Compound, Space group, Case, Functional, Remark, Result
α-quartz SiO2, P3221, "Hf on Si's site next to N on O's site, charge +2, spin 1/2, about C1 symmetry, nucleus: O with 2 Si at 1.58 to 1.64 Å, 2.76 Å from the atom with the most spin", HSE, -, isotropic ¹⁷O hyperfine coupling a -4.42 MHz; axial ¹⁷O hyperfine coupling b (A∥ = a + 2b) -3.92 MHz; quadrupole coupling eQVzz/h of ¹⁷O -5.42 MHz; field-gradient asymmetry η 0.08; net spin on the atom (in its Voronoi cell) 0.020 electrons; net s spin on the atom (in its PAW sphere) 0.001 electrons
"(110) surface of tungsten, initially bare, with 4.7 hydrogen atoms added per square nanometer", -, "recoil ejection of W from the surface, kick along the outward normal to the W atom, which has 10 W-W and 2 W-H bonds to the surface and lies 1.11 Å below the highest atom, 0.85 nm² cell at 0 K, one trajectory after a recoil of 11.54 eV", r²SCAN molecular dynamics, -, magnetic moment within the W's atomic spheres (at 16.19 fs) 0.00 μB; magnetic moment within the W's atomic spheres (at 31.59 fs) 1.38 μB; magnetic moment within the W's atomic spheres (at 49.19 fs) 2.05 μB; magnetic moment within the W's atomic spheres (at 68.99 fs) 2.85 μB; magnetic moment within the W's atomic spheres (at 93.19 fs) 3.66 μB; magnetic moment within the W's atomic spheres (at 123.84 fs) 4.15 μB
amorphous ternary oxide containing indium and zinc in a mole ratio of 5 to 1, -, "Zn atom (bonded to 4 O; 3.72 Å from the defect) at an O vacancy holding one H (charge +1; as H on metal; the missing O was bonded to 4 In; nearest metals In at 2.0 Å, In at 2.3 Å, In at 2.5 Å, In at 2.9 Å and Zn at 3.4 Å)", LAK on r²SCAN geometries, such values missed their lab check; a learned potential made the glass, quadrupole coupling C_Q of ⁶⁷Zn -22.6 MHz
clean Rh(111), -, "band of the in-plane vibration of H bonded to three Rh (the higher in wavenumber of 2 such; one mode per cell) at the reacting site before the step F* + H* → HF (earlier: HF dissociates at a bond to H), 1.0 nm² cell", rev-vdW-DF2, not checked against measurements, "infrared intensity (per cell, field normal to the surface) 0.0 km/mol"
otherwise clean GaAs(001) with the c(4×4)α reconstruction, -, "reaction AsH2C(CH3)3(g) + Cl* → AsHC(CH3)3* + HCl(g) (exchange with a surface group; the molecule's H atom bonds to the surface group's Cl atom, and the rest of the molecule stays on the surface) at a surface Ga atom, a neighbouring As bears H, the dimer is the middle one of its block, 1.28 nm² cell", RPBE//r²SCAN+rVV10, not checked against measurements; the barrier may be largely the molecule's release from another site, activation barrier (from the adsorbed state) 1.64 eV; transition-state energy (relative to the separated reactants) 1.53 eV
rhombohedral BaTiO3, R3m, W on Ba's site, r²SCAN, -, "distance from the W atom to its nearest neighbour, O (charge +4) 1.71 Å; displacement of the W atom from the lattice site (charge +4) 1.09 Å; distance from the W atom to its nearest neighbour, O (charge +3) 1.72 Å; displacement of the W atom from the lattice site (charge +3) 1.01 Å; distance from the W atom to its nearest neighbour, O (charge +2) 1.90 Å; displacement of the W atom from the lattice site (charge +2) 1.31 Å"
CF₂ adsorbed on unpassivated 4H-SiC(11-20), -, "coverage 0.93 per nm², reacted: split into CF (on C and Si) and F (on Si), 1 C-F bond opened", r²SCAN+rVV10, this method missed its lab check; other products may be lower, reactive adsorption energy from the gas (negative if exothermic) -4.59 eV
bare rutile SnO2(110), -, "ordered monolayer of the carboxylic acid C13H10O2 (R-COOH → RCOO* + H*, R = biphenyl-4-yl, H* on a surface anion)", r²SCAN+rVV10 on rev-vdW-DF2 geometries, "not checked against measurements; sensitive to the slab's thickness; a small difference, which magnifies errors; at one density or more, not every molecule is bonded to the surface; at one density or more, protons moved, so the layer isn't quite the equation's product", "reaction energy per added molecule (on going from 3.11 to 4.66 per nm², negative if favourable) -2.0 eV"
AlH(CH₃)₂* + CuI* → AlH(CH₃)₂I* + Cu* on Al/Cu-terminated θ-CuAl₂(101), -, -, rev-vdW-DF2, this method missed its lab check, activation barrier from the separately adsorbed reactants 0.56 eV
"V_O filled by two H in amorphous In-Ga-Zn-O, In:Ga:Zn = 3:1:2", -, mean over sites, DD-PBE0 + transition-state theory with r²SCAN prefactors, a learned potential made the glass; not checked against measurements, "log10 of the lowest-barrier hop's rate per second (charge 0, H moves among the metals, at 100 °C) 3.8; log10 of the lowest-barrier hop's rate per second (charge 0, H moves among the metals, at 250 °C) 6.2; log10 of the lowest-barrier hop's rate per second (charge 0, H moves among the metals, at 400 °C) 7.5"
wurtzite ZnO, No. 186, "Ag–vacancy complex (Ag_Zn–V_O), charge +2, spin 1/2, about Cs symmetry, nucleus: Ag with 3 O at 2.04 to 2.13 Å, part of the defect and with the most spin", HSE, -, net spin on the atom (in its Voronoi cell) 0.401 electrons; net s spin on the atom (in its PAW sphere) -0.004 electrons; net p spin on the atom (in its PAW sphere) 0.005 electrons; net d spin on the atom (in its PAW sphere) 0.392 electrons
hexagonal La2O3, P-3m1, "Ni on La's site, charge -2, spin 1/2, about C1 symmetry, nucleus: O with 4 La at 2.32 to 2.69 Å, 3.36 Å from the atom with the most spin", HSE, -, isotropic ¹⁷O hyperfine coupling a -3.13 MHz; axial ¹⁷O hyperfine coupling b (A∥ = a + 2b) -1.66 MHz; quadrupole coupling eQVzz/h of ¹⁷O -1.39 MHz; field-gradient asymmetry η 0.09; net spin on the atom (in its Voronoi cell) 0.010 electrons; net p spin on the atom (in its PAW sphere) 0.007 electrons